Computed values

Q: What does BEEF-vdW give for the (010) surface of MgMnZn6 (Amm2) (4.1 Å film) (remark: doubtful: it includes the strain energy of another functional's geometry)?
A: The E_surf is 1.00 J m⁻².

Task: estimate the HISS result for a (11-20) film of ScInAl (about 14 Å thick, with Cd for the outermost Al).
Answer: calculated bandgap energy 0.00 eV

Q: What does DFT (r2SCAN) give for Si substituting for Ga (site 1 of 3) in Sr2Cu3Ga4Ge (P-4m2) (25% Si)?
A: The DOS near EF (about ±0.4 eV) is 0.310 states/eV per atom.

Q: What does r2SCAN+D3(BJ) give for a sheet of Sb2OSSe (C2/m) (2 layers)?
A: The energy of cleavage is 0.44 J m⁻².

Task: estimate the HSE12s+SOC result for the (10-10) surface of ReO3 (P6/mmm) (15.4 Å film).
Answer: E_vac − EF 7.25 eV
In experiments on ReO3 (Pm-3m), the work function is 6.75 eV (polycrystalline thin film).

Task: estimate the DFT (PBEsol) result for the (112̄0) Co₃Cu₂Al₂ surface (R3m) (5.2 Å thick film).
Answer: DOS near EF (about ±0.2 eV) 0.848 states/eV per atom, spin polarization near EF -49.53 % and highest spin moment of any atom 1.844 Bohr magnetons

Task: estimate the DFT (r2SCAN) result for Zr₄NbC₅ (R3̄m).
Answer: a-axis length 3.295 angstrom and c-axis lattice parameter 40.42 angstrom

Q: What does HSE12s give for LaPtPdAl2 (P4/nmm)?
A: The calculated bandgap energy is 0.00 eV.

Q: What does DFT (PBEsol) give for a (112̄0)-oriented slab of InGaTe (ca. 8 Å thick, outermost indium exchanged for yttrium)?
A: The ⟨dNN⟩ is 2.815 angstrom, the separation of the outermost nuclei along the surface normal is 7.334 angstrom and the distance from a substituent to the closest unsubstituted atom of the slab is 2.857 angstrom.

Task: estimate the r2SCAN+rVV10 result for the (110) Y₂PdAg surface (P4/mmm) (9.9 Å thick film) (remark: doubtful).
Answer: DOS near EF (about ±0.2 eV) 0.634 states/eV per atom

Q: What does r2SCAN+SOC give for a neutral Al vacancy in Pd3Au2Al (C2/m) (36-atom cell, from the pure elements) (remark: doubtful: it includes the strain energy of another functional's geometry)?
A: The defect formation enthalpy ΔHf is 3.04 eV.

Task: estimate the DFT (PBEsol) result for Al2AsN (Cm).
Answer: electron effective mass m* 0.19 m0

Q: What does hybrid DFT (HSE06) give for ordered MoS₀.₅Te₁.₅ (C2/m)?
A: The calculated bandgap energy is 0.95 eV.

Task: estimate the DFT (r2SCAN) result for substitutional lithium on the tungsten site (6-fold site) in W₂As₃ (C2/m) (1/12 substitution).
Answer: a-axis length 13.33 angstrom, lattice parameter b 3.341 angstrom, c-axis lattice parameter 9.656 angstrom, ⟨d⟩ from the doped site to its 6 NNs 2.593 angstrom and ΔV/V (per-atom volumes) 0.484 %

Task: estimate the r2SCAN0 result for IrAsTe (Pca2₁).
Answer: calculated bandgap energy 2.37 eV

Q: What does PET-OMAD-S (machine-learned potential) give for NaLiMg₄In₂Se₈ (Pm)?
A: The compression modulus is 38 GPa.

Q: What does DFT (r2SCAN) give for the (110) La₄As₂TeS surface (Imma) (6.1 Å thick film)?
A: The DOS near EF (about ±0.2 eV) is 0.536 states/eV per atom.

Task: estimate the hybrid DFT (HSE06) result for the (110) Cs₂HgF₆ surface (Fm3̄m) (6.4 Å thick film) (remark: doubtful).
Answer: CBM depth below vacuum 7.52 eV

Q: What does hybrid DFT (HSE06) give for the (0001) indium(III) telluride surface (R3̄c) (6.7 Å thick film) (remark: doubtful: it includes the strain energy of another functional's geometry)?
A: The E_surf is 0.07 J m⁻².

Task: estimate the DFT (r2SCAN) result for substitutional lead on the cadmium site in CsCl-type YbCd (1/16 substitution) (remark: doubtful).
Answer: DOS near EF (about ±0.4 eV) 5.508 states/eV per atom

Q: What does SG4 give for a neutral Ar interstitial in La2TiIr4P3 (P-4m2) (30-atom cell, from the pure elements) (remark: doubtful: it includes the strain energy of another functional's geometry)?
A: The defect formation enthalpy ΔHf is 8.10 eV.

Task: estimate the WC result for substitutional platinum on the rhodium site in Y₂RhSi₂ (C2/m) (1/6 substitution).
Answer: DOS near EF (about ±0.4 eV) 0.624 states/eV per atom

Task: estimate the DFT (PBEsol) result for the (010) LaSeO₃F surface (P2₁/m) (14.7 Å thick film) (remark: doubtful: the cells may differ in a second way, such as a distortion that only some of them made, so their differences needn't come from the stated change).
Answer: VBM depth below vacuum 6.61 eV

Q: What does PET-OMat-S (machine-learned potential) give for a neutral palladium-site vacancy in Sc₅Pd₂As (Fmmm) (32-atom supercell, referenced to the pure elements)?
A: The defect formation enthalpy ΔHf is 2.30 eV.

Task: estimate the DFT (r2SCAN) result for substitutional zinc on the magnesium site in ordered MgIn₄.₅Ga₀.₅ (P4/mmm) (1/4 substitution).
Answer: ΔE_sub 0.66 eV

Task: estimate the HSEsol result for Ti₂CoNi (Amm2).
Answer: calculated bandgap energy 0.00 eV

Q: What does hybrid DFT (HSE06) give for a neutral antimony-on-strontium antisite in Sr₄Sb₃ (I4̄3d) (simulation box of 28 atoms)?
A: The DOS near EF (about ±0.4 eV) is 0.492 states/eV per atom.

Task: estimate the DFT-LDA result for the (0001) Mg₂PtSn surface (P6₃/mmc) (12.6 Å thick film).
Answer: calculated bandgap energy 0.00 eV

Q: What does HSE06+D3(BJ) give for substitutional bismuth on the tellurium site (site 1 of 3) in Ga₈Te₃Se₄S (P1) (1/6 substitution) (remark: doubtful: it includes the strain energy of another functional's geometry)?
A: The ΔE_sub is 1.66 eV.

Q: What does hybrid DFT (HSE06) give for the (010) ordered Cd₀.₇₅Hg₀.₂₅Se surface (Pmc2₁) (14.9 Å thick film)?
A: The ⟨dNN⟩ is 2.616 angstrom, the distance between the top and bottom atomic planes of the slab is 13.01 angstrom and the smallest interatomic separation is 2.519 angstrom.

Task: estimate the DFT (PBEsol) result for SrPdAuAs₂ (P4/nmm).
Answer: ΔEf -0.69 eV atom⁻¹

Q: What does DFT (PBEsol) give for ordered Mg₀.₅Cd₀.₅Te (I4̄2d)?
A: The ΔEf is -0.60 eV atom⁻¹.